| compound | method | remark | Hf-H bond length in the transition state (breaking bond) [Å] | imaginary frequency of the transition state (magnitude, rigid slab) [1/cm] | Bader charge on the adsorbate in the transition state (net) [e] | zero-point vibrational energy correction to the forward reaction barrier [eV] |
|---|---|---|---|---|---|---|
| the reaction HfHNCl* → HfNCl* + H* on Hf/N-terminated HfN(100) | rev-vdW-DF2 | the program warned about an electronic state | 3.39 | 378 | -1.32 | -0.07 |